r2SCAN gives Ni5Al2In (Cmmm) a cell length a of 6.912 angstrom, a cell length b of 7.599 angstrom, a c of 3.735 angstrom, a ρ of 7.825 g/cm^3 and an avg. NN distance r_NN of 2.468 angstrom.

HSE06 predicts that BaSrGa2F10 (C2) has a cell length a of 9.439 angstrom, a cell length b of 6.832 angstrom, a c of 7.957 angstrom, a ρ of 3.948 g/cm^3, an avg. NN distance r_NN of 1.972 angstrom and a β (conventional cell) of 114.6 degrees.